PBEsol run on Ca4N6SbTa (space group No. 5) finished: cell volume per atom = 15 Å3/atom
HSE06 run on IrNi5 (space group No. 65), -0.75% (010) biaxial strain (remark: doubtful: the cell isn't fully relaxed) finished: cell volume per atom = 12 Å3/atom
HSE06 run on AsCa2Ge2PRu4 (space group No. 38) finished: cell volume per atom = 17 Å3/atom
MACE-MPA-0 (machine-learned potential) run on BaAu2O2 (space group I41/amd) finished: cell volume per atom = 19 Å3/atom
OFR2 run on Cu3Nb (space group No. 139) finished: cell volume per atom = 13 Å3/atom
SOGGA run on Sc4RuCo (space group I422) finished: cell volume per atom = 19 Å3/atom
HSE06 run on Ga2B2N3As (space group Cm) finished: cell volume per atom = 11 Å3/atom
MACE-MPA-0 (machine-learned potential) run on GaNiRhZr (space group No. 216) finished: cell volume per atom = 15 Å3/atom
BLYP run on BiNbSi (space group No. 129) finished: cell volume per atom = 21 Å3/atom
PBEsol run on tin carbide (SnC) (space group No. 156), +2.4% (0001) biaxial strain finished: cell volume per atom = 17 Å3/atom
optB86b-vdW run on NaAuI2 (space group P63/mmc) finished: cell volume per atom = 40 Å3/atom
MACE-MPA-0 (machine-learned potential) run on La4MgN2Ti2Zn (space group No. 139) finished: cell volume per atom = 23 Å3/atom